With SCAN0, we obtain for NaInPbO4 (space group I-4) a theoretical smallest valence-to-conduction band gap at the same k-point of 3.381 eV.

Calculations on InAl$_{2}$NAs$_{2}$ (space group Imm2) with HSE06 yield a theoretical smallest valence-to-conduction band gap at the same k-point of 0.825 eV.

When As2Se3 (phase not stated) is measured, the smallest direct gap is 2.2 eV (single crystal, optical absorption and photoconduction). Calculations on arsenic(III) selenide (space group R$\bar{3}$m) with N12-SX yield a theoretical smallest valence-to-conduction band gap at the same k-point of 0.912 eV.

With HSE06, we obtain for Y$_{2}$AlN$_{3}$ (space group Immm) a theoretical smallest valence-to-conduction band gap at the same k-point of 2.279 eV.